rev-vdW-DF2 run on intermetallic Ta2InAl (space group No. 119) finished: density of states within about 0.2 eV of the Fermi energy = 0.610 states/eV per atom, Fermi velocity averaged over the Fermi surface = 4.191 10⁵ m/s
DFT-HSE06 run on MgPbC2O6 (space group No. 148), constrained to the BaMgC2O6 lattice (remark: without LO-TO splitting) finished: highest phonon wavenumber at q = 0 (without LO–TO splitting) = 1451 cm^-1
DFT-r2SCAN run on strontium calcium oxide (SrCaO2) (space group No. 141), +3% axial strain in the [110] direction finished: theoretical min. direct gap = 3.892 eV
DFT-PBEsol run on ZnSiN2 (space group No. 166), +0.8% axial strain in the [0001] direction finished: electron band mass = 0.43 m_e
DFT-PBEsol run on Cs3K2AgSb2 (space group R-3m), -3% biaxial strain in the (0001) plane finished: theoretical band-gap energy = 1.2 eV
SCAN+rVV10 run on Tl2MgSiSe4 (space group No. 121) finished: theoretical min. direct gap = 0.862 eV
DFT-PBEsol run on SrCaNBr (space group P2/m) (remark: doubtful) finished: electron band mass = 0.56 m_e
DFT-PBEsol run on AgSrTeCl (space group No. 129) finished: K_0 = 41 GPa
DFT-HSE06 run on intermetallic W2PtPd3 (space group No. 25) finished: mean atomic volume = 15 Å³/atom
MACE-MPA-0 (machine-learned potential) run on Ti4NO (space group P2/m) (remark: without LO-TO splitting) finished: highest phonon wavenumber at q = 0 (without LO–TO splitting) = 458 cm^-1
DFT-PBEsol run on YCuAu4 (space group R3m) finished: basal-plane ρλ = 20.84 10⁻¹⁶ Ω m², c-axis resistivity scaling figure of merit (ρ_0λ) = 19.41 10⁻¹⁶ Ω m², Poisson's ratio from the Hill-averaged bulk and shear moduli = 0.383, longitudinal sound velocity v_l (polycrystalline) = 3.616 km s⁻¹, isotropic aggregate V_S = 1.576 km s⁻¹, Debye characteristic temperature from elastic data = 203.2 K
DFT-PBEsol run on titanium antimonide (TiSb2) (space group No. 129) finished: theoretical band-gap energy = 0.0 eV
DFT-PBEsol run on In5P3As2 (space group No. 119) finished: lowest Γ-point phonon frequency excluding acoustic modes (imaginary reported as negative) = 44.00 cm^-1, average κ_L at room temperature = 29.41 W/m·K, phonon thermal conductivity κ_ph in the plane normal to c at room temperature = 32.81 W/m·K, average κ_L at room temperature (isotopically pure) = 29.49 W/m·K
PET-OMat-S (machine-learned potential) run on Ga2ZnSSe3 (space group No. 1) finished: formation enthalpy = -0.7 eV per atom
DFT-r2SCAN run on Zn2HgSeTe2 (space group No. 44) finished: mean atomic volume = 29 Å³/atom
DFT-r2SCAN run on Zn2PN3 (space group Cmc21) finished: average electronic part of the relative permittivity = 5.020, long-wavelength index of refraction (isotropic average) = 2.241